Simulation summary

TM predicts that Be2CaPAs (space group I4mm) (on the lattice of SrBe2PAs) has a calculated Eg^dir of 0.815 eV. N12-SX predicts that IrAl2 (space group Fm-3m) has a calculated band-gap energy of 0.0 eV. vdW-DF-C09 predicts that TiZrCl5F (space group I4mm) (remark: not the ground state; doubtful: it includes the strain energy of another functional's geometry) has a formation energy from the elements of -2.1 eV per atom. r²SCAN gives γ-CuTi-type AgTi (+1.6% uniaxial strain along [110]) a density of states N(E) averaged over approximately EF ± 0.2 eV of 0.388 states/eV per atom, a ⟨vF⟩ of 4.432 10⁵ m/s, an E_strained − E_unstrained of 0.902 meV/atom and a longitudinal stress in uniaxial tension (+) or compression (−) of 1.108 GPa. PET-OMat-S (machine-learned potential) predicts that MgBaSbH (space group P3m1) has a wavenumber of the lowest-lying optical phonon at the Brillouin zone centre (negative if imaginary) of 81.17 cm^-1. optB88-vdW predicts that Pd3Pt (space group P-6m2) has a volume of 15 Å3/atom. HSE predicts that Al4Ni3Ag (space group Cmmm) has a volume of 13 Å3/atom. GGA-PBEsol gives SnThLi2Se4 (space group P2/m) (-2% biaxial strain in the (001) plane) (remark: doubtful) a low-frequency dielectric constant of 31. LDA gives BeGeN2 (space group I-42d) a G_Hill of 147.8 GPa, an E_VRH of 360.3 GPa, an elastic tensor component C11 of 331.7 GPa, an elastic tensor component C12 of 151.9 GPa and an elastic tensor component C13 of 149.7 GPa. SevenNet-l3i5 (machine-learned potential) gives AuRuNb6 (space group Pm-3) (remark: without LO-TO splitting) a highest optical phonon frequency at Γ of 240 cm^-1. PBEsol on HSE06 bands with spin–orbit coupling gives ordered Sc0.5In0.5N (space group P3m1) a hole mobility in the ab plane at 300 K of 26.84 cm²/Vs, a hole drift mobility μp (∥ c, T = 300 K) of 0.216 cm²/Vs, a hole mobility along the stress direction at 300 K of 26.84 cm²/Vs and an average hole mobility perpendicular to the stress at 300 K of 13.53 cm²/Vs. GGA-PBEsol gives ordered Hf2In0.5Al0.5 (space group P-6m2) a ρ0λ within the basal plane of 14.87 10⁻¹⁶ Ω m², a c-axis resistivity scaling figure of merit (ρ0λ) of 8.551 10⁻¹⁶ Ω m², a Poisson's ratio from the Hill-averaged bulk and shear moduli of 0.295, an isotropic aggregate VP of 4.048 km s⁻¹, a transverse elastic wave velocity in the polycrystal of 2.183 km s⁻¹ and a Debye temperature (elastic) of 266.5 K. MACE-MPA-0 (machine-learned potential) gives Zn2MgLa (space group Amm2) (remark: doubtful: it relaxed to a cell whose proportions differ from the given one's by over 8%; without LO-TO splitting) a highest optical phonon frequency at Γ of 180 cm^-1. GGA-PBEsol gives Al4Co (space group R-3m) a magnetization M of 0.1 μB/atom. r²SCAN predicts that PtLi2Rb2O4 (space group C2/m) (on the lattice of K2Li2PtO4) has an avg. NN distance rNN of 2.074 angstrom and a ⟨d⟩ from the Rb site to its 8 NNs of 2.822 angstrom. HSE predicts that Cu3RbSSe (space group P3m1) has an electron effective mass of 0.56 m₀. r²SCAN predicts that Ti2Hf3CN4 (space group P-6m2) has a volume of 11 Å3/atom. r²SCAN predicts that TlHBr (space group Immm) has a volume of 33 Å3/atom. HSE gives Sr6S5Se (space group C2/m) (+2.25% biaxial strain in the (001) plane) a unit cell dimension a of 7.609 angstrom, a unit-cell parameter b of 13.18 angstrom, a lattice constant c of 7.346 angstrom, a ρ of 3.675 g cm⁻³, an avg. NN distance rNN of 3.035 angstrom and a shortest center-to-vertex distance in the Se coordination polyhedron of 3.111 angstrom. rigid-ion Morse (force field) predicts that MnSiO3 (space group R-3) (+0.8% biaxial strain in the (0001) plane) has an E_strained − E_unstrained of 1.475 meV/atom and a mean biaxial stress (tension positive) of 2.921 GPa. r²SCAN predicts that K3Lu3SeS5 (space group P31m) has a reciprocal of the direction-averaged inverse hole effective mass of 0.519 m₀, a largest normal-mode wavenumber at the simulation cell's Brillouin-zone center of 275.9 cm^-1 and an excess enthalpy over a mechanical mixture of P-3m1 KLuSe2 and P-3m1 KLuS2 of 3.149 meV/atom. HSE predicts that HfTi6SiC4 (space group P-6m2) (on the lattice of Ti6AlSiC4) has a density of states N(E) averaged over approximately EF ± 0.4 eV of 0.301 states/eV per atom. PBE0-1/3 gives ordered NaIn0.5Ga0.5Se2 (space group I-4) (at 1.5 GPa) a wavenumber of the lowest-lying optical phonon at the Brillouin zone centre (negative if imaginary) of 54.17 cm^-1. GGA-PBEsol predicts that Ni2PtW (space group I-4m2) has an elastic tensor component C13 of 230.2 GPa, an elastic tensor component C33 of 439.5 GPa, an elastic tensor component C44 of 150.9 GPa, a Poisson's ratio from the Hill-averaged bulk and shear moduli of 0.328, an isotropic aggregate VP of 5.234 km s⁻¹ and a transverse elastic wave velocity in the polycrystal of 2.647 km s⁻¹.